## MgScAuPt [P4mm]
DFT (PBEsol) results
volume: 17.4 Å³/atom

## Zr$_2$HfC [C2/c]
MACE-MPA-0 (machine-learned potential) results
highest zone-center phonon frequency of the computed cell: 519.6 1/cm
mixing energy relative to Zr$_3$C and Hf$_3$C in the Immm structure: 3.530 meV per atom

## AlGaScN$_3$ [P3m1], under uniaxial strain of +1% in the [1-100] direction
HSE06 hybrid DFT results
calculated band gap E$_g$: 2.51 eV

## EuMnCoP2 [I-4m2]
MS-B86bl results
mean density of states in a window of roughly ±0.2 eV centred on E$_F$: 0.734 states/eV per atom
spin polarisation near the Fermi level: 46.36 %
maximum site-projected spin moment: 6.478 Bohr magnetons

## Sr2Ca2Sb2S [I4/mmm]
DFT (PBEsol) results
bulk elastic modulus: 41 GPa

## GaBa$_2$O$_3$Cl [P4/nmm], constrained to the Ba$_2$InO$_3$Cl lattice
HSE06 hybrid DFT results
calculated band gap E$_g$: 2.93 eV

## NiCuP [P4/nmm]
DFT (PBEsol) results
lowest zone-center optical phonon frequency (negative if imaginary): 70.97 1/cm

## VTi$_2$Si$_3$ [Amm2]
TASK results
mean density of states in a window of roughly ±0.2 eV centred on E$_F$: 0.499 states/eV per atom